Simulation summary

r²SCAN+rVV10 predicts that FE ZrO2(111) (Pca2_1) between (111)-oriented gold plates with no voltage across them (6 cation planes thick, fcc Au strained to fit the film, abrupt single-domain model, polarization counted from cubic fluorite, at the interface that the polarization points toward) (remark: not checked against measurements; the electrode is strained by up to 6.8%; an electrode reconstructed) has an areal density of contacts from the film's O to the electrode's Au of 2.2 per nm², a shortest length of contacts from the film's O to the electrode's Au of 2.25 Å, a mean length of contacts from the film's O to the electrode's Au of 2.25 Å, an areal density of contacts from the film's Zr to the electrode's Au of 15.3 per nm², a shortest length of contacts from the film's Zr to the electrode's Au of 3.06 Å and a mean length of contacts from the film's Zr to the electrode's Au of 3.34 Å.